Calculated properties

r2SCAN+rVV10//rev-vdW-DF2 run on CH3C(O)2CHC(CH2)O(ads) on Ir(100) (remark: the same calculation in rev-vdW-DF2 missed its lab check) finished: formation energy referenced to gas-phase CH4, H2O and H2 = 4.42 eV